At the PBE level, a neutral silicon interstitial in SiO2 (I-4) (simulation box of 36 atoms) shows a maximum host-atom displacement of 1.320 angstrom.